[r²SCAN] BaMg2Zn9 (space group R-3m, #166) (remark: metallic, and in good metals electrons carry most of the heat): Pugh's ductility index (B/G) = 1.89, longitudinal speed of sound = 4.28 km/s, shear sound velocity = 2.38 km/s, average sound speed v_avg = 2.65 km/s, T_Debye = 303 K, amorphous limit of the lattice thermal conductivity = 0.74 W m-1 K-1
[r²SCAN] La3Rh2Ge4 (space group C2/m, #12): ρλ along the worst axis = 40.3 ×10⁻¹⁶ Ω m²
[r2SCAN+U shifted to the HSE06 gap] double perovskite Ca2FeReO6: direct absorption onset at α = 10 μm⁻¹ = 1.06 eV, direct contribution to the absorption coefficient at 589 nm = 25 per μm, η_max of an ideal 0.5 μm thick solar cell (direct transitions only) = 23.3 %
[r²SCAN] BaMg2PdAl (space group P4/mmm, #123): imaginary part of the interband dielectric function at 3 eV = 13, imaginary part of the interband dielectric function at 5 eV = 3.8
[r²SCAN] Y3AsSe2 (space group Immm, #71): reflectance dip wavelength = 570 nm, reflectivity at the bottom of the spectral dip = 7 %
[r²SCAN] Ca5Ti2N6 (space group P-1, #2): elastic stiffness constant C11 = 204 GPa, elastic stiffness constant C12 = 59.7 GPa, elastic stiffness constant C13 = 47.9 GPa, elastic stiffness constant C22 = 183 GPa, elastic stiffness constant C23 = 63.2 GPa, elastic stiffness constant C33 = 149 GPa
[r²SCAN] Ta3SbS8 (space group P63mc, #186): unsigned quadrupole coupling constant (QCC) of Sb = 42.0 MHz, highest nuclear quadrupole resonance frequency of antimony = 12.6 MHz
[r²SCAN] Pd9InSb2 (space group P4/mmm): EFG Vzz (In) = 1.06 ×10²¹ V/m², (Vxx − Vyy)/Vzz at the In site = 0.00, unsigned quadrupole coupling constant (QCC) of In = 19.9 MHz, highest nuclear quadrupole resonance frequency of indium = 3.31 MHz, EFG Vzz (Sb) = 1.45 ×10²¹ V/m², (Vxx − Vyy)/Vzz at the Sb site = 0.00
[r²SCAN] Rb3AgPu2O9 (space group P-3m1, #164): shortest Pu–O distance = 1.93 angstrom, shortest Ag–O distance = 2.40 angstrom, shortest Rb–O distance = 3.00 angstrom
[r2SCAN+rVV10] ordered Mg0.75Hg0.25Cl2 (space group R-3m, #166): volume = 23.1 Å³ per atom
[r²SCAN] CoNb3S6 (space group P6322, #182): average atomic basin volume of cobalt from Bader analysis = 10.3 Å^3, average atomic basin volume of niobium from Bader analysis = 13.0 Å^3, average atomic basin volume of sulfur from Bader analysis = 20.9 Å^3
[r²SCAN] MgInGa2 (space group Pmmn, #59): imaginary part of the interband dielectric function at 0.5 eV = 177, imaginary part of the interband dielectric function at 0.75 eV = 104, imaginary part of the interband dielectric function at 1 eV = 70, imaginary part of the interband dielectric function at 1.25 eV = 50, imaginary part of the interband dielectric function at 1.5 eV = 33, imaginary part of the interband dielectric function at 2 eV = 24